arsenic impurity occupying silicon site 1 in plane 2, surrounded by 4 Si, at an amorphous Ti<sub>0.50</sub>Si<sub>0.50</sub> contact on silicon (sample 1)
functional: r2SCAN (unrelaxed)
segregation energy relative to the bulk: -0.536 eV
shift in the Schottky barrier for electrons: -0.200 eV